Calculated properties

compound  method  remark  log10(compensating charge concentration [cm^-3])
crystal of WS2 grown at anion share 0.65 and a temperature of 1100 °C, with niobium doping of 10^20.7 per cm³  VASP (PBEsol)  an upper limit  12